compound & symmetry & system & theory & remark & result \\
\hline
Cu1 Pd6 Pt1 & No. 225 & - & DFT-PBEsol & - & N(E) within ~0.4 eV of EF 1.377 states/eV per atom \\
InCrO2 & R-3m & Hg substituting for In, 1 in 7 & DFT-PBEsol & - & N(E) within ~0.4 eV of EF 0.375 states/eV per atom; spin polarisation near the Fermi level 77.71 %; cell spin magnetic moment 19.74 μ_B; maximum site-projected spin moment 2.469 μ_B \\
Cr2 N2 Ti1 W1 & No. 99 & - & optB88-vdW & - & N(E) within ~0.4 eV of EF 0.430 states/eV per atom \\
Mo1 Ta2 V3 & No. 166 & neutral Mo_V, 24-atom cell & DFT (r2SCAN) & - & N(E) within ~0.4 eV of EF 0.532 states/eV per atom \\
Al3 Ca2 Mg1 Zn4 & No. 21 & Ge_Al (5-fold site), 1 in 9 & DFT-PBEsol & - & N(E) within ~0.4 eV of EF 0.406 states/eV per atom \\
Co4 Ga3 Mn1 & No. 166 & - & WC & - & N(E) within ~0.4 eV of EF 0.622 states/eV per atom; maximum site-projected spin moment 2.815 μ_B \\
Bi3 Ga3 Sc10 & No. 189 & neutral Bi_Ga, 32-atom cell & hybrid DFT (HSE06) & - & N(E) within ~0.4 eV of EF 0.507 states/eV per atom \\
Hf3 N6 Ti2 Zr1 & No. 123 & - & DFT (LDA) & - & N(E) within ~0.4 eV of EF 0.392 states/eV per atom \\
Pt3 Rh1 Sc3 & No. 148 & - & DFT-PBEsol & - & N(E) within ~0.4 eV of EF 0.499 states/eV per atom; Voigt–Reuss–Hill shear modulus 27.73 GPa; VRH-averaged elastic modulus E 78.36 GPa; elastic stiffness c11 193.9 GPa; elastic stiffness c12 136.0 GPa; elastic stiffness c13 107.7 GPa \\
Al12 Mo1 & No. 204 & neutral Al_Mo, 52-atom cell & r2SCAN+SOC & - & N(E) within ~0.4 eV of EF 0.292 states/eV per atom \\
Ba2 Fe1 O6 Ta1 & No. 123 & - & DFT (LDA) & not the ground state & N(E) within ~0.4 eV of EF 0.217 states/eV per atom; spin polarisation near the Fermi level -43.23 %; maximum site-projected spin moment 3.353 μ_B \\
Sc6AsS5 & C2/m & - & DFT (LDA) & - & N(E) within ~0.4 eV of EF 0.514 states/eV per atom \\
As2 Cu1 O2 Y2 Zn1 & No. 115 & Ag_Zn, 1 in 4 & hybrid DFT (HSE06) & - & N(E) within ~0.4 eV of EF 0.165 states/eV per atom \\
Sc3Co2Al4 & P-6 & neutral Al-on-Sc antisite, 27-atom cell & AM05 & - & N(E) within ~0.4 eV of EF 0.599 states/eV per atom; spin polarisation near the Fermi level -6.50 %; cell spin magnetic moment 1.178 μ_B; maximum site-projected spin moment 0.398 μ_B \\
Au2 Rh1 Y1 & No. 123 & Hf_Y, 1 in 8 & DFT-PBEsol & - & N(E) within ~0.4 eV of EF 0.235 states/eV per atom \\
Ca1 La1 Zn1 & No. 107 & - & hybrid DFT (HSE06) & - & N(E) within ~0.4 eV of EF 0.808 states/eV per atom \\
S4 Se2 Ti3 & No. 156 & P_Se (site 2 of 2), 1 in 8 & DFT (LDA) & - & N(E) within ~0.4 eV of EF 0.287 states/eV per atom \\
In3BN4 & P-43m & Ge substituting for B, 1 in 8 & DFT-PBEsol & - & N(E) within ~0.4 eV of EF 0.098 states/eV per atom \\
TaZn2Al5 & C2/m & - & DFT-PBEsol & - & N(E) within ~0.4 eV of EF 0.372 states/eV per atom \\
PtCoO₂ delafossite & - & Ag_Pt, 14.3% Ag & BEEF-vdW & - & N(E) within ~0.4 eV of EF 0.265 states/eV per atom \\
Al6 Nb1 V1 & No. 123 & Ti_V, 1 in 4 & WC & - & N(E) within ~0.4 eV of EF 0.267 states/eV per atom \\
Pd1 Se1 & No. 84 & Be_Pd (site 1 of 3), 1 in 16 & DFT (r2SCAN) & - & N(E) within ~0.4 eV of EF 0.258 states/eV per atom \\
Al3 Ca2 Pt1 & No. 166 & Mg_Ca, 25% Mg & optB88-vdW & - & N(E) within ~0.4 eV of EF 0.428 states/eV per atom \\
Au8 Ir1 & No. 139 & - & DFT (r2SCAN) & - & N(E) within ~0.4 eV of EF 0.523 states/eV per atom \\